| Crystal | Space group | Case | Functional | Remark | Result |
|---|---|---|---|---|---|
| ordered In$_{0.375}$Al$_{0.625}$N | #6 | neutral N vacancy defect (Vac$_{N}$) (site 6 of 8), 32-atom supercell | PBEsol | doubtful | total spin moment per cell 0.170 μB; largest atomic spin magnetic moment 0.005 μB |
| In$_{3}$GaP$_{2}$As$_{2}$ | #25 | neutral As vacancy defect (Vac$_{As}$) (next to 4 In), 32-atom supercell | r2SCAN | doubtful: the moment doesn't fit the electron count, so bands are partly filled on this k-mesh | total spin moment per cell 0.706 μB; largest atomic spin magnetic moment 0.077 μB |
| rock-salt LiCl | - | Se dopant on a Cl site (Se$_{Cl}$), 1-in-27 replacement | PBEsol | - | total spin moment per cell 1 μB; largest atomic spin magnetic moment 0.318 μB |
| Cd5ZnSe6 | R3 | Bi substituting for Cd (site 2 of 3), 1 in 10 | AM05 | doubtful: the moment doesn't fit the electron count, so bands are partly filled on this k-mesh | total spin moment per cell 0.778 μB; largest atomic spin magnetic moment 0.431 μB |
| In$_{2}$GaAlO$_{6}$ | #146 | neutral In vacancy defect (Vac$_{In}$) (site 1 of 2), 40-atom supercell | PBE+D3 | - | total spin moment per cell 3 μB; largest atomic spin magnetic moment 0.448 μB |
| SrCaTi$_{2}$O$_{6}$ | #121 | neutral Ti vacancy defect (Vac$_{Ti}$), 40-atom supercell | PBE | - | total spin moment per cell 4 μB; largest atomic spin magnetic moment 0.363 μB |
| In$_{2}$GaAs$_{3}$ | #156 | Si dopant on a Ga site (Si$_{Ga}$) (site 1 of 2), 1-in-6 replacement | PBE | doubtful | total spin moment per cell 0.333 μB; largest atomic spin magnetic moment 0.027 μB |
| GdYSb$_{2}$ | #166 | Zr dopant on a Gd site (Zr$_{Gd}$), 1-in-7 replacement | PBE | - | total spin moment per cell 41.83 μB; largest atomic spin magnetic moment 6.948 μB |
| B20 CoGe | P213 | neutral Ge vacancy, 32-atom cell | PBEsol | doubtful: the moment doesn't fit the electron count, so bands are partly filled on this k-mesh | total spin moment per cell 4.417 μB; largest atomic spin magnetic moment 0.488 μB |
| CrPS$_{4}$ | #12 | neutral Cr vacancy defect (Vac$_{Cr}$), 36-atom supercell | LDA+U | - | total spin moment per cell 12.01 μB; largest atomic spin magnetic moment 3.150 μB |
| W4Se5S3 | Cm | Bi substituting for S (site 1 of 3), 1 in 6 | r²SCAN+D3(BJ)-ATM | doubtful: the moment doesn't fit the electron count, so bands are partly filled on this k-mesh | total spin moment per cell 0.884 μB; largest atomic spin magnetic moment 0.110 μB |
| Na$_{2}$TaNbO$_{6}$ | #146 | Cd dopant on a Na site (Cd$_{Na}$) (site 2 of 2), 1-in-6 replacement | PBEsol | doubtful | total spin moment per cell 0.186 μB; largest atomic spin magnetic moment 0.037 μB |
| ilmenite-type LiAsO$_{3}$ | #148 | Sn dopant on an As site (Sn$_{As}$), dopant: Sn, 12.5% | r2SCAN | - | total spin moment per cell 1 μB; largest atomic spin magnetic moment 0.088 μB |
| zinc-blende AlP | - | neutral Al vacancy defect (Vac$_{Al}$), 32-atom supercell | vdW-DF-cx | doubtful: the moment doesn't fit the electron count, so bands are partly filled on this k-mesh | total spin moment per cell 1.888 μB; largest atomic spin magnetic moment 0.339 μB |
| Ga2In3As5 | Cm | neutral As vacancy (site 4 of 5), 40-atom cell | r2SCAN | doubtful | total spin moment per cell 0.111 μB; largest atomic spin magnetic moment 0.008 μB |
| BaI$_{2}$ | #157 | neutral Ba vacancy defect (Vac$_{Ba}$) (site 2 of 2), 27-atom supercell | PBE | doubtful: the moment doesn't fit the electron count, so bands are partly filled on this k-mesh | total spin moment per cell 0.997 μB; largest atomic spin magnetic moment 0.064 μB |
| SnPtS2Se2 | P3m1 | N substituting for S (next to 3 Pt), 1 in 8 | LDA | doubtful: the moment doesn't fit the electron count, so bands are partly filled on this k-mesh | total spin moment per cell 0.888 μB; largest atomic spin magnetic moment 0.599 μB |
| PbSi4C5 | R3m | N substituting for C (site 3 of 5), 1 in 15 | LDA | doubtful | total spin moment per cell 0.000 μB; largest atomic spin magnetic moment 0.000 μB |
| spinel CdIn2O4 | Fd-3m | neutral Cd vacancy, 28-atom cell | r2SCAN | - | total spin moment per cell 2 μB; largest atomic spin magnetic moment 0.431 μB |
| AlGaP2 | P3m1 | neutral Ga vacancy (site 2 of 2), 32-atom cell | PBE+D3 | doubtful: the moment doesn't fit the electron count, so bands are partly filled on this k-mesh | total spin moment per cell 1.111 μB; largest atomic spin magnetic moment 0.473 μB |
| Al2TaNbO8 | P1 | N substituting for O (site 4 of 8), 1 in 24 | PBE | - | total spin moment per cell 1 μB |
| Sc2O3 | P-3m1 | N substituting for O (6-fold site), 5.56% N | WC | - | total spin moment per cell 1 μB; largest atomic spin magnetic moment 0.593 μB |
| ordered MoS$_{0.75}$Se$_{1.25}$ | #156 | Nb dopant on a Mo site (Nb$_{Mo}$) (site 1 of 4), 1-in-12 replacement | r²SCAN+D3(BJ) | doubtful | total spin moment per cell 0.153 μB; largest atomic spin magnetic moment 0.043 μB |
| KNaLi$_{2}$Se$_{2}$ | #99 | P dopant on a Se site (P$_{Se}$) (site 1 of 2), 12.5% P doping, +1% biaxial strain in the (001) plane | PBEsol | - | total spin moment per cell 1 μB; largest atomic spin magnetic moment 0.702 μB |
| TlInP2S7 | C2 | Ge substituting for P, 25% Ge | PBEsol | - | total spin moment per cell 1 μB; largest atomic spin magnetic moment 0.249 μB |
| Na3As-type Na$_{3}$Sb | - | neutral Sb vacancy defect (Vac$_{Sb}$), 24-atom supercell | r2SCAN | - | total spin moment per cell 1 μB; largest atomic spin magnetic moment 0.016 μB |
| Hf$_{2}$ZrSe$_{6}$ | #164 | neutral Se vacancy defect (Vac$_{Se}$) (site 1 of 3), 36-atom supercell | LDA | doubtful: the moment doesn't fit the electron count, so bands are partly filled on this k-mesh | total spin moment per cell 1.192 μB; largest atomic spin magnetic moment 0.264 μB |
| SnGe$_{2}$SiO$_{8}$ | #44 | B dopant on a Ge site (B$_{Ge}$) (site 2 of 2), dopant: B, 16.7% | SCAN | doubtful | total spin moment per cell 1 μB |
| ZrS$_{2}$ | - | neutral S vacancy defect (Vac$_{S}$) in a sheet, 36-atom simulation cell, biaxially strained in-plane by -0.75% | r2SCAN | doubtful | total spin moment per cell 0.500 μB; largest atomic spin magnetic moment 0.034 μB |
| La$_{2}$O$_{3}$ | #12 | Ba dopant on a La site (Ba$_{La}$), 25% Ba doping, -4.5% biaxial strain in the (11$\bar{2}$0) plane | PBE | doubtful | total spin moment per cell 0.000 μB; largest atomic spin magnetic moment 0.000 μB |
| spinel Zr$_{3}$N$_{4}$ | - | Al dopant on a Zr site (Al$_{Zr}$) (4-fold site), dopant: Al, 16.7% | r2SCAN | - | total spin moment per cell 1 μB; largest atomic spin magnetic moment 0.117 μB |
| Mo2S2SeTe | P3m1 | neutral Se vacancy (site 2 of 2), 36-atom cell | LDA | - | total spin moment per cell 0.005 μB; largest atomic spin magnetic moment 0.002 μB |